Computed values

Task: estimate the ωB97M-V//r²SCAN+rVV10 with a CCSD(T) cluster correction result for the reaction O-H* + SiH3(NiPr2) → O-SiH3* + HNiPr2 (first ligand exchange) on α-quartz SiO2(10-10) at a vicinal silanol density of 7.6 nm⁻² (1.31 nm² supercell) (remark: r2SCAN+rVV10 missed its lab check on barriers).
Answer: activation energy (largest minimum-to-saddle rise) 0.16 eV, relative energy of the transition state (zero = separated reactants) -0.59 eV, reverse barrier from the adsorbed products 0.49 eV and overall kinetic barrier for reaction and desorption (largest cumulative climb between any state and a later one) 0.38 eV